DFT results

## AlB5N5P (space group P-6m2)
r2SCAN+rVV10 results
remark: doubtful: the smearing may have much effect on the result
calculated band gap: 0.15 eV

## Al2 Ga3 P4 Sb1 (space group R3m)
HSE06 results
calculated band gap: 0.68 eV

## Fe<sub>3</sub>Al<sub>2</sub>Ge (iron aluminum germanide) (space group P-3m1), on the lattice of Fe3Al2Si
LDA results
density of electronic states g(E) within roughly 0.2 eV on either side of the Fermi level: 0.949 states/eV per atom
spin polarisation near the Fermi level: -15.55 %
highest spin moment of any atom: 0.189 μ_B

## Ba2Ti2O5 (space group Pmmm)
r2SCAN results
remark: doubtful
spin polarisation near the Fermi level: 46.94 %

## Ag<sub>2</sub>MoBr<sub>6</sub> (silver molybdenum bromide) (space group R-3)
HSE06 results
highest spin moment of any atom: 1.860 μ_B

## V-W compound VW (space group Pm-3m)
MACE-MPA-0 (machine-learned potential) results
formation energy from the elements: -0.08 eV atom⁻¹

## Cu<sub>2</sub>FeAlO<sub>4</sub> (copper iron aluminum oxide) (space group P312)
r2SCAN results
remark: doubtful
highest spin moment of any atom: 4.084 μ_B

## As1 In1 S4 (space group I-4)
PET-OMat-S (machine-learned potential) results
lowest zone-centre optic mode frequency (negative when imaginary): 56.33 cm⁻¹

## TlFeCl<sub>6</sub> (thallium iron chloride) (space group R-3), spins up-up-down
HSE06 results
highest spin moment of any atom: 4.071 μ_B
relative energy ΔE (FM start = 0): -7.585 meV per Fe atom

## As4 Te5 (space group P2<sub>1</sub>/m), at 1.5 GPa
PET-OMAD-S+D3(BJ) (machine-learned potential) results
average volume per atom: 25.7 A^3/atom

## Cr3 Se2 Te2 (space group C2/m), no spin
PBEsol results
average volume per atom: 17.6 A^3/atom

## TaTi<sub>3</sub>P<sub>4</sub> (tantalum titanium phosphide) (space group C2), at 16 GPa
r2SCAN results
longest P bond length in the first coordination shell: 2.485 Å
change in cell volume: -8.188 %

## CaSiOSe2 (space group P212121)
SevenNet-0 (machine-learned potential) results
formation energy from the elements: -1.73 eV atom⁻¹

## Co4NiCu5 (space group P3m1)
PBEsol+DMFT results
largest persistent d-electron local moment in the paramagnet: 0.963 μ_B
largest instantaneous d-shell magnetic moment: 1.648 μ_B
quasi-particle mass in units of the bare band mass: 2.360

## At1 Cd4 I7 (space group Cm)
r2SCAN+rVV10 results
mass density: 5.915 g/cm^3
average nearest-neighbor distance ⟨d<sub>NN</sub>⟩: 3.001 Å
cell parameter a: 28.62 Å
lattice parameter b: 4.262 Å
length of lattice vector c: 7.374 Å
β (conventional cell): 104.9 deg

## O2 Se2 Sr2 Zr1 (space group I4/mmm)
HSE06 results
calculated lowest direct bandgap: 2.825 eV
arithmetic mean of the Voigt and Reuss shear moduli: 49.85 GPa
VRH-averaged elastic modulus E: 122.2 GPa
C<sub>11</sub>: 197.0 GPa
C<sub>12</sub>: 80.49 GPa
C<sub>13</sub>: 24.34 GPa

## L12 Fe3Ga (space group Pm-3m), -1% uniaxial strain along [110]
MACE-MPA-0 (machine-learned potential) results
E<sub>strained</sub> − E<sub>unstrained</sub>: 0.449 meV atom⁻¹
tension-positive uniaxial stress: -1.207 GPa

## C6Cl4O6Ru2 (space group C2/m), at 2 GPa
rVV10 results
remark: doubtful
m<sub>e</sub>*: 2.36 m0

## Ta-Ir-Al compound TaIr<sub>3</sub>Al<sub>2</sub> (space group P4/mmm)
LDA results
formation energy from the elements: -0.94 eV atom⁻¹

## C<sub>11</sub>H<sub>13</sub>ClN<sub>2</sub>O (space group P-1), +1.5% uniaxial strain along [100]
HSE06+D3 results
remark: doubtful
hole conductivity effective mass (directional harmonic mean): 5.655 m0

## Tl2Ga2Se3S (space group Fmm2)
LDA results
m<sub>e</sub>*: 0.31 m0

## ZnHg<sub>6</sub>Te<sub>7</sub> (zinc mercury telluride) (space group R3m)
AM05 results
formation energy from the elements: -0.21 eV atom⁻¹

## Bi6 O8 S1 (space group R-3)
PBEsol results
onset energy of strong light absorption (abs. coeff. 10/μm): 2.560 eV
reflectivity at 589 nm: 29.40 %
refractive index at 589 nm: 3.369
imaginary refractive index (589 nm): 0.029
refractive index at 193 nm: 1.885
imaginary refractive index (193 nm): 2.000

## MoZrNbN<sub>2</sub> (molybdenum zirconium niobium nitride) (space group R3m)
PBEsol results
average volume per atom: 12.3 A^3/atom